Computed values

According to r2SCAN on HSE06 geometries, Ca on Al's site next to O on N's site in wurtzite AlN in P63mc (charge +1, spin 1/2, about C1 symmetry, nucleus: Al with 4 N at 1.86 to 1.91 Å, 1.91 Å from the atom with the most spin) (remark: the isotropic part lacks core polarization) has an isotropic hyperfine parameter a for ²⁷Al of -26.8 MHz and a ²⁷Al dipolar hyperfine coupling b (A∥ = a_iso + 2b) of 0.58 MHz.
According to PBE0-D3(BJ)/SMD//B3LYP-D4, the aqueous cleavage of the Si-N bond of Si(OPO(OH)2)(OH)2-NHSiH3 (a cluster model of nitride in phosphoric acid) by HF with HCl (3 further explicit waters, etchant at 1 mol/L, its parts already together, associative path) (remark: this method missed its lab check; ωB97M-V's Si-N barriers are far below those from measured etch rates) has an activation free energy at 25 °C (largest rise from the reactants or any earlier minimum) of 22.3 kJ/mol and a log10 k (Eyring, per bond, k in s⁻¹, 25 °C, 1 M preassociated etchant) of 8.9.
According to PBEsol on HSE06 geometries, a manganese atom occupying a zirconium lattice site (Mn_{Zr}) in monoclinic zirconium dioxide in #14 (charge +2, spin 1/2, about C1 symmetry, nucleus: O with 1 Mn at 1.84 Å and 2 Zr at 2.11 to 2.19 Å, 1.84 Å from the atom with the most spin) (remark: the ground state is unsure; may be spin-contaminated) has a ¹⁷O hyperfine coupling (Axx + Ayy + Azz)/3 of -0.40 MHz, a ¹⁷O anisotropic HFCC A_aniso (A∥ = A_iso + 2A_aniso) of 14.1 MHz, a ¹⁷O nuclear quadrupole coupling e²Qq/h of -3.80 MHz and a net spin within the atom's Voronoi cell of 0.099 electrons.
At the DFT-r2SCAN level, Nb on Al's site in α-Al2O3 in R-3c (net spin 0 μB at charge +2 and 1 μB at charge +1) (remark: this method missed its lab check) shows a (+2/+1) level relative to the valence band maximum of 2.93 eV and a (+2/+1) level's depth below the conduction band minimum of 4.22 eV.
At the HSE06+rVV10 on r2SCAN+rVV10 geometries level, one Mg adatom on free-standing monolayer 1T-PtSe2 with one Pt vacancy (remark: the same calculation in r2SCAN+rVV10 missed its lab check; may not be converged) shows an energy at the penetration transition state, referenced to the free atom of -1.18 eV and an energy difference between the penetration transition state and an adatom on the pristine sheet, positive if the transition state is higher of -0.37 eV.
At the r2SCAN+rVV10//rev-vdW-DF2 level, Si2H6* → SiH3SiH2* + H* on Rh(111) with 2.5 Me-amd per nm² (1.57 nm² cell, Me-amd: N,N'-dimethylacetamidinate) (remark: the same calculation in rev-vdW-DF2 missed its lab check on clean surfaces' barriers; it may split as it lands; the saddle has no imaginary mode on a rigid slab; the saddle is mainly another motion than the bond's breaking; the slab's lower magnetic state isn't used; further bonds break past the saddle) shows an activation barrier relative to the adsorbed reactant of 0.14 eV.
At the r2SCAN with a full core hole level, an O atom (of a hydroxyl; neighbours Zn at 2.01 Å (which has 4 O), Zn at 2.08 Å (4 O), Zn at 2.14 Å (5 O); H at 0.974 Å; 0.97 Å from the defect) at interstitial H (charge +1; as a hydroxyl; nearest metals Zn at 2.5 Å, Zn at 2.5 Å, Zn at 2.5 Å, Zn at 2.6 Å and Zn at 2.8 Å) in amorphous In-Ga-Zn oxide (In:Ga:Zn = 5:1:6) (remark: such values missed their lab check; a learned potential made the glass; includes a lasting rearrangement of the glass) shows an O K-edge XAS onset shift vs. the same atom in the defect-free structure of 1.79 eV and a defect-induced shift of the same atom's O K-edge absorption centroid of 0.91 eV.
At the PBE0-D3(BJ)/SMD//B3LYP-D4 level, the aqueous cleavage of the Si-O bond of Si(OH)3-OSi(CH3)3 (a cluster model of a silylated oxide or low-k film) by water (3 further explicit waters, in pure water, associative path) (remark: this method missed its lab check; the change with temperature is unreliable) shows a log₁₀(k_TST/s⁻¹) per bond (pure H₂O, 80 °C) of -2.7 and a log₁₀(k_TST/s⁻¹) per bond (pure H₂O, 160 °C) of -1.7.
According to RPBE//r2SCAN+rVV10, the ligand transfer O* + POCl3 → O-POCl2* + Cl*, which hands Cl to a top In atom (originally bonded to 5 O) on clean bixbyite In2O3(111) (1.78 nm² supercell) (remark: not checked against measurements; the ligand ends on another atom) has an energy change from the separated reactants to the product of -1.49 eV and an E_rxn at the lowest-energy site found, separated reactants → product of -1.78 eV.
At the DFT-r2SCAN level, P replacing Si at the coincidence heterointerface of the tetragonal polymorph of WSi2, (110) face, and the N-terminated (111) face of TiN (one solute per 0.71 nm² of interface, lattice-matched at 4:9 surface cells with a 0.2° twist, mismatch strain of 1.2% and 0.4% taken up by TiN) (remark: not checked against measurements; an idealized interface, with no sites tried inside the TiN) shows a ΔE_seg for the lowest-energy segregation site, bulk WSi2 substitutional reference (negative = attractive) of -0.78 eV.
According to DFT-HSE06, a Si dangling bond (backed by three C) with added NH2 near the interface of nitrided SiO2 on the polar faces of 4H-SiC (0.7 Å from interface 1 into the 4H-SiC, Si-face (0001) 4H-SiC in contact with nitrided SiO2) (remark: one site in one model; the passivant also bonds to other atoms; its rebonding leaves an atom further out short of a bond; its depth differs with its charge) has an integrated spin density in charge state +2 of 0.00 Bohr magnetons.
According to PBEsol ΔSCF on r2SCAN+rVV10 geometries, a surface Hf atom (bonded to 5 O, and to F of the adsorbate; 1.2 Å below the adsorbate-free surface's top heavy atom) beside reacted XeF2 (split into Xe (with no bond to the surface) and 2 × F (on Hf)) on hydroxylated (001) surface of monoclinic HfO2 with 7.6 bridging OH groups per nm² (areal coverage of 0.95 per square nanometer) (remark: its lab check passed, but had no case like this; other products may be lower; less sure for a transition metal in a compound) has a hafnium 4f7/2 core-electron binding energy shift (ΔCEBE) from the same level in the substrate of 0.46 eV.
At the LAK on r2SCAN geometries level, an O atom (bonded to 1 In, 1 Ga and 2 Zn; 3.46 Å from the defect) at interstitial H (charge -1; as H on metal; nearest metals Zn at 1.6 Å, Zn at 1.7 Å, Zn at 2.8 Å, Zn at 2.8 Å and Ga at 3.0 Å) in amorphous In-Ga-Zn oxide (In:Ga:Zn = 2:1:3) (remark: such values missed their lab check; a learned potential made the glass; usually not the lowest form at this charge) shows a ¹⁷O quadrupole coupling constant (C_Q) of 1.58 MHz.
According to CCSD(T)//ωB97X-D3(BJ), the gas-phase dissociative electron attachment e⁻ + BCl3(PMe3) → BCl2(PMe3)⁻ + Cl (remark: not checked against measurements) has a minimum energy thermochemically required for the reaction at 0 K of 4.35 eV.
At the DFT-HSE06 level, an arsenic–boron defect pair (As_{Si}–B_{C}) in 4H-silicon carbide (4H polytype, charge +1, spin 1/2, on the quasi-cubic site of C and the quasi-cubic site of Si, about C1 symmetry, nucleus: Si with 4 C at 1.88 to 1.90 Å, 4.75 Å from the atom with the most spin) (remark: probably depends on the cell's size; rough, as it's sensitive to the k-mesh; the isotropic part lacks core polarization) shows a ²⁹Si Fermi contact term of 11.0 MHz and an anisotropic part b of the silicon-29 hyperfine interaction (where A∥ = a + 2b) of -3.28 MHz.
According to r2SCAN+rVV10, layered hexagonal (held flat) Al0.67Sc0.33N with As on 4.17% of the anion sites (stress-free, one quasi-random Al32Sc16N46As2 cell) (remark: not checked against measurements) has an a-axis lattice parameter of 3.483 Å and a c of 4.286 Å.
According to LAK on r2SCAN geometries, a Ga atom (bonded to 4 O at 1.79 to 1.91 Å) (the higher in coupling of 2 such) in a-In-Ga-O (cation ratio In:Ga = 1:5) (pristine, quenched model 3) (remark: such values missed their lab check; a learned potential made the glass) has a quadrupole interaction constant C_Q of the ⁷¹Ga nucleus of 18.1 MHz.
At the ωB97X-D3(BJ) level, the transition state of the gas-phase ligand exchange AlH(CH3)2 + SiF4 → AlH(CH3)F + SiF3CH3 (singlet path) shows a r_Al–C (breaking bond) of 2.03 Å, a Mayer bond order (MBO) of the Al–C bond being broken of 0.77, a r_Si–F (breaking bond) of 1.67 Å, a Mayer bond order (MBO) of the Si–F bond being broken of 0.82, a forming Al–F bond length of 1.94 Å and a MBO(Al···F) for the bond being formed of 0.39.
At the r2SCAN+rVV10 on r2SCAN geometries level, an extra Sr atom in amorphous La2O3 (charge +2, Fermi level at mid-gap, mean over cells' lowest sites) (remark: not checked against measurements; a learned potential made the glass; the glass settled further in some cells) shows a dissolution energy relative to bulk Sr of -5.08 eV and a formation energy with μ_Sr set to the energy of an isolated Sr atom of -7.06 eV.
According to r2SCAN+rVV10 with HSE06 band edges, a nickel atom occupying a gallium lattice site (Ni_{Ga}) in GaAlSb2 in #115 (ordered alloy) (remark: this method missed its lab check on levels) has a zero-phonon transition energy for electron capture by the q = 0 defect of 0.68 eV, a relaxation energy E_rel (electron capture, initial charge 0) of 0.14 eV, an average phonon energy ⟨ħω⟩ for electron trapping at a defect of charge 0 of 18 meV, a lower bound on the Huang–Rhys factor S for electron capture in charge state 0 of 7.5, a classical ΔEb for nonradiative electron capture at charge 0 of 0.55 eV and a FWHM at 300 K of the luminescence from electron capture by a centre of charge 0 of 0.20 eV.
According to DFT-r2SCAN, an O atom (neighbours Ga at 1.89 Å (which has 3 O), Ga at 1.98 Å (5 O), Ga at 2.06 Å (5 O); 3.02 Å from the defect) at an O vacancy (charge 0; the missing O was bonded to 3 Ga and 1 Zn; nearest metals Ga at 1.4 Å, Ga at 1.8 Å, Zn at 2.6 Å, Ga at 2.8 Å and Ga at 3.5 Å) in a-Ga-Zn-O (cation ratio Ga:Zn = 5:1) (remark: such values missed their lab check; a learned potential made the glass; includes a lasting rearrangement of the glass; the sign means little, as η is near 1) has a ¹⁷O quadrupole coupling constant (C_Q) of 3.92 MHz and an EFG asymmetry parameter η of 1.
At the harmonic transition-state theory on r2SCAN+rVV10//rev-vdW-DF2 level, MoOF4(ads) → MoOF3(ads) + F(ads) on Mo(110) at an O precoverage of 10.7 nm⁻² (supercell area of 1.12 nm²) (remark: the same calculation in rev-vdW-DF2 missed its lab check on clean surfaces' barriers; the layer rearranges into a higher form than its reference, and a lower one may exist; an adsorbed state may be short-lived; the layer has a lower arrangement that the search missed) shows a log₁₀ of the forward rate constant kf (s⁻¹) at 200 °C of 9.2, a log₁₀ of the forward rate constant kf (s⁻¹) at 300 °C of 10.0 and a log₁₀ of the forward rate constant kf (s⁻¹) at 400 °C of 10.6.
At the DFT-r2SCAN level, a calcium–sulfur defect pair (Ca_{Ga}–S_{N}) in hexagonal gallium nitride (charge 0, C3v symmetry, local vibrational mode: the highest of 2, 2-fold degenerate, in a phonon gap) (remark: its lab check passed, but had no case like this) shows a harm. freq. of 415 cm⁻¹ and a vibrational frequency in the harmonic approximation with the defect's sulfur-32 replaced by sulfur-34 of 407 cm⁻¹.
At the r2SCAN+rVV10 level, 2L WSSe (SeWS–SWSe, AbA BcB stacking) (layers pressed together at 8 GPa, registry given from bottom to top, anions as capital letters) (remark: not checked against measurements) shows a perpendicular distance between facing atomic planes of neighbouring layers of 2.591 Å, a potential step (top vacuum minus bottom vacuum) of -156.9 mV, an interlayer shear mode frequency in the rigid-layer approximation of 29.8 cm⁻¹, a layer-breathing mode (LBM) frequency for rigid layers of 54.6 cm⁻¹, an energy splitting of the two highest occupied bands at K of 174 meV and a change in average atomic-site electrostatic potential from the bottom layer to the top layer of -155.8 mV.
At the r2SCAN-D4/SMD//B3LYP-D4 level, the aqueous reaction of water with the SiO2 model cluster SiF3-OSi(OH)3 that breaks the Si–O bond (etchant at 1 mol/L, no additional explicit waters, associative path) (remark: this method missed its lab check; the change with temperature is unreliable) shows a log₁₀(k_TST/s⁻¹) per bond (pure H₂O, 80 °C) of -3.9 and a log₁₀(k_TST/s⁻¹) per bond (pure H₂O, 160 °C) of -1.7.
At the RPBE ΔSCF on r2SCAN+rVV10 geometries level, an O atom (bonded to C, and to Ti of the surface; one of 2 alike) of intact adsorbed RuCpEt(CO)2 on clean (100)-oriented TiN surface (areal coverage of 0.86 per square nanometer) (remark: its lab check passed, but had no case like this) shows an O 1s core-level binding energy relative to EF (calibrated against one experimental peak) of 532.03 eV.
At the DFT-r2SCAN level, ruthenium monosilicide in #221 (stretched along [100] with all other stress components relaxed to a constant 4 GPa hydrostatic pressure, stress and strain in excess of their hydrostatic values) (remark: past the first instability in r2SCAN) shows a true stress in tension at 8.8% strain of 29.7 GPa, a true stress in tension at 10% strain of 30.9 GPa, a true stress in tension at 10.9% strain of 31.0 GPa, a true stress in tension at 12.5% strain of 30.3 GPa and a true stress in tension at 15% strain of 28.9 GPa.
At the r2SCAN+rVV10//rev-vdW-DF2 level, SiH3Cl* dissociation into SiH2Cl* and H* on Si-terminated TaSi2(10-12) with 9.2 preadsorbed Cl atoms per nm² (supercell area of 1.53 nm²) (remark: the same calculation in rev-vdW-DF2 missed its lab check on clean surfaces' barriers; the layer has a lower arrangement that the search missed; the barrier may be too high, as the path starts above the reactants' lowest state; the surface itself rearranges; counts from the reactant's rearranged layer; the top may be too high, as its layer is in a higher form than the reactant's; may include a further rebuilding of the surface; the layer is metastable) shows a TS energy vs. gas-phase reactant of 1.41 eV.
At the ωB97X-D3(BJ) level, the entrance-channel complex of the gas-phase WOF4 + HCOOH → W(HCOO)(OH)F4 addition (2S+1 = 1) shows a hydrogen–oxygen distance for the bond that the reaction cleaves of 1.04 Å, a Mayer bond order for the hydrogen–oxygen bond that undergoes cleavage in the reaction of 0.79, a W-O bond distance (bond that forms during the reaction) of 2.13 Å, a W-O Mayer bond order (bond formed by the reaction) of 0.50, a H-O bond distance (bond that forms during the reaction) of 4.33 Å and a H-O Mayer bond order (bond formed by the reaction) of 0.00.
According to PBE0-D3(BJ)/SMD//B3LYP-D4 with 12 explicit outer waters, [Ti(C5H7O2)(OH)3(H2O)](aq) + C5H8O2 ⇌ [TiO(C5H7O2)2(H2O)](aq) + 2 H2O (ligand, in any protonation state: acetylacetonate) (remark: not checked against measurements, and ωB97M-V/SMD's mean absolute error on binding constants is 2.5 log units) has a base-10 logarithm of the equilibrium constant at 25 °C of 5.7.
At the r2SCAN on HSE06 geometries level, Rh on Ti's site in rutile TiO2 in P42/mnm (charge +2, spin 3/2, about C2 symmetry, nucleus: O with 3 Ti at 1.93 to 1.99 Å, 4.5 Å from the atom with the most spin, mean of 4 alike) (remark: the ground state is unsure) shows a net spin within the atom's Voronoi cell of 0.012 electrons.
According to HSE06 on r2SCAN+rVV10 geometries, (Li, Si) co-doped layered hexagonal AlN with 4.17% Li and 8.33% Si on the cation sites, layers held flat (stress-free, Al42Si4Li2N48 SQS supercell, one configuration) (remark: this method missed its lab check) has a calculated energy band gap (counting any defect levels) of 4.5 eV.